scalar-relativistic MP2 run on an isolated pair of neutral Ni and Sn atoms, lowest electronic state found, relative to the separate atoms (remark: not checked against measurements; less sure, as one determinant describes the pair poorly) finished: energy relative to the separated atoms at R = 2.2 Å = -1.872 eV
r2SCAN+rVV10 run on As2Se3 (C2/m, No. 12), titanium interstitial (Ti(i)) (remark: this charge state isn't settled) finished: d_NN(Ti–Se) at q = -2 = 2.38 Å
LAK on r2SCAN geometries run on reduced-density amorphous InGaZnO4 (ρ = 5.24 g cm⁻³), In atom (bonded to 4 O; to 5 O without the defect; 2.55 Å from the defect) at an O vacancy (charge +2; the missing O was bonded to 2 In and 1 Ga; nearest metals In at 2.4 Å, Ga at 2.5 Å, In at 2.6 Å, Ga at 3.2 Å and In at 3.4 Å) (remark: such values missed their lab check, which had only other elements; a learned potential made the glass) finished: ¹¹⁵In quadrupolar coupling constant C_Q = 330 MHz
HISS run on zincblende Si0.5Ge0.5 (F-43m, No. 216), silicon-site palladium (Pd(Si)), an ordered alloy, net spin 1 μB at charge -1 and 0 μB at charge -2 (remark: the spin is unsure; from an extrapolated curve; such barriers missed their lab check, and real ones can be far lower) finished: classical hole-capture energy barrier from the crossing of the configuration-coordinate curves, initial charge -2 = 1.64 eV